DFT results

crystal & symmetry & theory & remark & energy of mixing ΔE$_{mix}$ (reference states: Mg$_{2}$Ir$_{5}$NiB$_{2}$ and Mg$_{2}$Ir$_{5}$CoB$_{2}$, both in space group P4/mbm) [meV per atom] \\
\hline
Mg$_{4}$Ir$_{10}$CoNiB$_{4}$ & P4/m & r2SCAN+rVV10 & doubtful: it includes the strain energy of another functional's geometry & -3.644 \\